harmonic transition-state theory on optB88-vdW//rev-vdW-DF2 gives the reaction RuH* → Ru* + H* on Ru/Si-terminated CsCl-type RuSi(110) (remark: the same calculation in rev-vdW-DF2 missed its lab check on barriers) a log10 of the forward rate constant in s⁻¹ (200 °C) of 8.6, a log10 of the forward rate constant in s⁻¹ (300 °C) of 9.4, a log10 of the forward rate constant in s⁻¹ (400 °C) of 10.0 and a log10 of the backward rate constant in s⁻¹ (300 °C, per site at unit coverages) of 11.2.
r²SCAN predicts that an In atom (bonded to 5 O and 1 H; to 6 O without the defect; 1.81 Å from the defect) at interstitial H (charge -1; as H on metal; nearest metals Zn at 1.8 Å, In at 1.8 Å, In at 2.8 Å, Ga at 2.9 Å and In at 3.0 Å) in amorphous In-Ga-Zn oxide (In:Ga:Zn = 4:1:1) (remark: such values missed their lab check, which had only other elements; a learned potential made the glass; usually not the lowest form at this charge) has a quadrupole coupling C_Q of ¹¹⁵In of 235 MHz and a field-gradient asymmetry η of 0.12.
r²SCAN+rVV10 predicts that α-cristobalite SiO$_2$(101) with 4.9 F per nm² and adsorbed SiCl$_4$ (coverage 0.61 × 10¹⁴ cm⁻², molecular state) (remark: not checked against measurements) has an adsorption energy (negative if bound) of -0.37 eV.
LAK on r²SCAN geometries gives InAs:Ge (F-43m, [Ge] = 1.1×10²¹ cm⁻³, 6.25% of the In sublattice) (ordered neutral dopants, r2SCAN+rVV10 lattice parameters of the pristine host, spin-orbit coupling neglected) (remark: not checked against measurements) a shift on doping of the lowest level into which the conduction band edge splits of -0.293 eV, a spectral weight of the lowest level into which the conduction band edge splits of 89 %, a shift on doping of the second-lowest level into which the conduction band edge splits of 1.318 eV and a spectral weight of the second-lowest level into which the conduction band edge splits of 9 %.
harmonic transition-state theory on RPBE//rev-vdW-DF2 predicts that the reaction SiCl3I* → SiCl3* + I* on Si-terminated tetragonal MoSi2(112) has a log10 of the backward rate constant in s⁻¹ (300 °C, per site at unit coverages) of -6.5 and a log10 of the reaction probability per collision from the gas (300 °C) of -12.1.
GGA-PBEsol predicts that a freestanding 4.07-nm-thick (111)-oriented thin film of Pt in Fm$\bar{3}$m (thickness of 18 atomic planes) has a relaxed interlayer spacing (layers 1 and 2 from the top) of 2.279 Å, a relaxed interlayer spacing (layers 2 and 3 from the top) of 2.252 Å and a relaxed interlayer spacing (layers 3 and 4 from the top) of 2.254 Å.
r²SCAN-D4//ωB97X-D3(BJ) predicts that the gas-phase dissociation TaCl4(NHtBu) → TaCl4 + NHtBu (remark: not checked against measurements) has a bond dissociation energy at 0 K of 3.37 eV.
r²SCAN+rVV10 predicts that the etch step (*Si)2(*SiH)SiH + H(g) → (*Si)(*SiH)SiH2 + *Si (H• breaking the Si-Si back bond; doped with As; As in place of a subsurface Si, two bonds from the site) on (2×1) Si(100) with one hydrogen atom chemisorbed on each atom of the surface dimers (1.18 nm² slab model) (remark: for very heavy doping, and the dopant's effect is uncertain by about 0.1 eV; its k-points omit Γ, so the gap may be too wide) has a theoretical gap of the thin slab with its surface states (with the products adsorbed) of 1.00 eV.
ωB97M(2)//PBE0-D3(BJ) gives the gas-phase reaction cod → cyclo[CH2CHCHCH2CHCHCHCH] + H2 (cod: 1,5-cyclooctadiene) (remark: the same calculation in ωB97M-V missed its lab check on main-group barriers) an activation enthalpy at 298 K (one step) of 284.8 kJ/mol.
LAK + Landauer transport gives the Σ89 (850)[001] symmetric tilt grain boundary in fcc Cu (remark: the same calculation in r2SCAN missed its lab check) a specific resistance of 0.132 fΩ m², a mean electron reflection probability of 13.3 % and a Landauer conductance per area of 1.009 ×10¹⁵ S/m².
r²SCAN gives a Zn atom (bonded to 4 O; 3.40 Å from the defect) at an O vacancy holding two H (charge +2; as one H on metal and a hydroxyl; the missing O was bonded to 2 Ga and 1 Zn; nearest metals Ga at 1.8 Å, Ga at 1.9 Å, Zn at 2.5 Å, Zn at 3.9 Å and Ga at 3.9 Å) in amorphous InGaZnO$_4$ (remark: not checked against measurements; a learned potential made the glass; without the cell's charged background, about 0.2 eV higher per unit of positive charge; with the core hole its sign may differ) an initial-state Zn 1s binding-energy shift (relative to its element's mean in the defect-free film) of 0.01 eV and an initial-state Zn 1s binding-energy shift (relative to the same atom without the defect) of 0.12 eV.
ωB97M-V/C-PCM//B3LYP-D4 gives the acid hydrolysis reaction of Si(OH)$_3$-OHf(OH)$_3$ with H$_3$O⁺ (aqueous Si–O cleavage, Hf silicate cluster model) (extra explicit waters: 3, etchant: 1 M, mechanism: associative) (remark: this method missed its lab check; includes the metal's uptake of water; the metal may hold too few waters; forms with a further bridge, which can be much lower, were left out) a Gibbs energy of the product complex relative to the separated reactants (25 °C) of -59.3 kJ/mol.
HISS predicts that O_i point defect near the interface of a-Al$_2$O$_3$ on a-InGaZn$_4$O$_7$ (z = 2.5 Å into a-InGaZn$_4$O$_7$ (z = 0 at interface 2), nearest bonded atoms 3 In at q = 0 and 3 In at q = -2) (remark: one site in one model; shallow levels aren't counted; includes a wider rearrangement of the stack; the defect moves or rebonds away from this site) has a stable charge with the Fermi level at the VBM of amorphous InGaZn4O7 of 0.00 e and a stable charge with the Fermi level at the CBM of amorphous InGaZn4O7 of -2 e.
PBE0-D3(BJ) gives gaseous [Zn(CF3)2]2 a dipole moment of 0.09 D, a HOMO energy of -8.88 eV, a theoretical HOMO-LUMO gap of 7.23 eV, a zero-point energy of 142.0 kJ/mol, a standard entropy at 298 K of 654 J/(mol K) and a harmonic wavenumber of the strongest infrared band of 1102 cm-1.
r²SCAN+rVV10 gives a shorted capacitor of tetragonal (P4mm) BaTiO3 (001) between RuO2-ended SrRuO3(001) electrodes (17 cation planes thick, ending in BaO, cubic perovskite SrRuO3 strained to fit the film, abrupt single-domain model, planes counted from the interface that the polarization points away from) (remark: not checked against measurements) a density of states at the Fermi level in cation plane 1 of 0.024 per eV per cation, a density of states at the Fermi level in cation plane 2 of 0.026 per eV per cation, a density of states at the Fermi level in cation plane 3 of 0.00094 per eV per cation, a density of states at the Fermi level in cation plane 4 of 0.0012 per eV per cation, a density of states at the Fermi level in cation plane 5 of 2.1e-05 per eV per cation and a density of states at the Fermi level in cation plane 6 of 6.4e-05 per eV per cation.
CCSD(T)//ωB97X-D3(BJ) gives gaseous BCl(AsH3) (name: (arsine)chloroboron) (remark: not checked against measurements) an anion vertical detachment energy (the anion is rearranged) of 0.90 eV.